Calculated properties

1. interstitial O₂ molecule in InGaZnO₄ (amorphous), at a site beside a void where it rests at charge 0 as a triplet O2 molecule, with O bonded to Zn at 2.47 Å, and O bonded to In at 2.52 Å, In at 2.59 Å: DD-PBE0 (remark: a learned potential made the glass; not checked against measurements, and a related check on crystals missed; one site in one model) (2−/0) level's depth below the conduction band minimum 1.20 eV, (1−/0) level's depth below the conduction band minimum 1.33 eV, (2−/1−) level's depth below the conduction band minimum 1.07 eV
2. (010) surface of antipolar orthorhombic (Pbca) ZrO2, long axis a, bare, lowest termination found: r²SCAN+rVV10 (remark: not checked against measurements) surface energy 1.98 J/m²
3. three-step thermal ALD of Rh on the Rh(111) surface with sequential RhCl₃, O₂ and H₂ exposures, doses: 10 Pa for 2 s then 100 Pa for 10 s then 100 Pa for 10 s, with 5 s purges: a mean-field microkinetic model on rev-vdW-DF2 (worse than guessing on published processes) (remark: this model missed its lab check; by-products leave only because the model's crowding weakens their binding; unlimited, CVD-like growth from an endless supply of gas; growth may be false, as a reactant would probably just condense) net Rh gain per ALD cycle at a substrate temperature of 300 °C 3.8 atoms/nm², net Rh gain per ALD cycle at a substrate temperature of 400 °C 85 atoms/nm²
4. gas-phase dissociation WCpH → WH + Cp: PBE0-D3(BJ)//ωB97X-D3(BJ) (remark: not checked against measurements) bond dissociation energy at 0 K 3.99 eV
5. Si₂N₂O (amorphous surface, NH₂: 1.7 nm⁻², OH: 3.4 nm⁻², NH: 3.4 nm⁻²), band of the symmetric Si-N stretch of NH bonded to two Si (one mode per cell), 1.2 nm² cell: PBEsol (remark: one small patch, and a learned potential made the glass) mean bond length ⟨r⟩ of the stretching bonds 1.723 angstrom
6. clean TiN (100) facet, reaction [C8H10N]* + Ru(EtCp)2 → EtCp* + [C8H10N]Ru(EtCp)* (Ru(EtCp)2 = bis(ethylcyclopentadienyl)ruthenium) at a full inhibitor layer of N,N-dimethylaniline (bound by PhNMe2 → C8H10N* + ½ H2; 2.2 per nm²), less one molecule per cell,, 1.78 nm² cell: rev-vdW-DF2//r²SCAN+rVV10 (remark: not checked against measurements; from a constrained structure, not a true saddle; its electronic state is in doubt) apparent barrier (transition state vs. separated reactants) 4.40 eV, energy barrier with respect to the adsorbed state 5.60 eV
7. gaseous Ti(C5Me5)(OMe)⁻, anion of: methoxo(pentamethylcyclopentadienyl)titanium: ωB97M-V//ωB97X-D3(BJ) (remark: a ground state's spin is unsure; more diffuse functions might bind the anion more) spin multiplicity of the ground state 2
8. dissociation step *Al(CH₃)Cl₂ → *AlCl₂ + *CH₃ on the (110) facet of W: harmonic transition-state theory on r²SCAN+rVV10//rev-vdW-DF2 (remark: the same calculation in rev-vdW-DF2 missed its lab check on barriers; a pose with a barely broken bond is lower; no saddle, as the path falls straight to the products) log10 of the reverse reaction rate per site in s⁻¹ at unit coverages and 300 °C 8.7
9. La substituting for Al at the 180° domain wall on (213̄0) in wurtzite AlN, an IDB* with a kink every 2½ cells, whose step moves those kinks, charge 0, one defect per 82 Å² of wall: r²SCAN+rVV10 (remark: not checked against measurements) energy barrier for the DW to step through the point defect, easy direction of motion 0.724 eV, ΔE‡ of the domain-wall step through the defect, harder direction 0.794 eV, highest overall energy barrier for domain-wall motion past the defect in the easier direction 1.238 eV, overall energy barrier for the domain wall to pass the defect, harder direction 1.276 eV, energy barrier for moving the defect-free domain wall over the same wall area 1.025 eV
10. initially bare Al(110), after adsorbing 1.1 H per nm², removal of one surface atom as AlH(g), 0.90 nm² cell: RPBE//r²SCAN+rVV10 (remark: not checked against measurements; an upper bound) energy of removal at the most favourable site found, using surface ligands where any are needed 2.46 eV
11. the transition state of the gas-phase protolysis NiCp2 + HI → NiCpI + CpH, triplet path: ωB97X-D3(BJ) absolute value of the imaginary frequency 74 cm^-1, sum of Hirshfeld atomic charges Σq over the fragment from reactant 1 0.00 e, summed atomic spin populations Σρ_spin of the reactant 1 fragment 1.97
12. aqueous-phase reaction of the F⁻ ion with the hydrogen-terminated Si10 cage that cleaves the SiHF-Si bond at an edge site representing the (100) surface, 3 further explicit waters, etchant at 1 mol/L, associative path: ωB97M-V/SMD//B3LYP-D4 (remark: this method missed its lab check; B3LYP-D4 and ωB97M-V disagree, so the saddle may be misplaced) ΔE‡_elec(gas) contribution to ΔG‡ (25 °C) -128.5 kJ/mol, implicit solvation term in ΔG‡ (25 °C) 114.0 kJ/mol, zero-point correction to the Gibbs free energy barrier at 25 °C -0.4 kJ/mol, thermal enthalpy contribution to the Gibbs free energy of activation at 25 °C -3.6 kJ/mol, entropy term (-TΔS) of the free energy barrier at 25 °C 65.4 kJ/mol
13. gas-phase dissociative ionization e⁻ + AlH3(NCMe) → AlH2(NCMe)⁺ + H + 2 e⁻, NCMe: acetonitrile: ωB97M-V//ωB97X-D3(BJ) (remark: not checked against measurements) 0 K thermochemical threshold energy 8.79 eV
14. m-HfO₂, interstitial fluorine atom (Fᵢ), net spin 1 μB at charge 0 and 0 μB at charge -1, in a metastable form at charge 0: r2SCAN (remark: such energies were too low in their lab check) Eem for electron capture at q = 0 (vertical, if radiative) 2.51 eV
15. amorphous mixed oxide of indium, gallium and zinc in the atomic proportions 1:3:6, Zn atom (bonded to 4 O; 3.99 Å from the defect) at an O vacancy holding one H (charge +1; as H on metal; the missing O was bonded to 1 Ga and 3 Zn; nearest metals Zn at 1.7 Å, Zn at 1.9 Å, Zn at 2.2 Å, Ga at 2.9 Å and Zn at 2.9 Å): LAK on r²SCAN geometries (remark: such values missed their lab check; a learned potential made the glass) electric quadrupole interaction constant C_Q(⁶⁷Zn) -17.9 MHz
16. TaAl₃ (space group I4/mmm), Al on Ta's site paired with one Ta vacancy, D022 structure: PBEsol + transition-state theory with r²SCAN vibrations (remark: the same calculation in r2SCAN missed its lab check on diffusion in compounds) log₁₀ of the defect's own diffusivity parallel to c (cm²/s, not multiplied by defect concentration) at 300 °C -46.0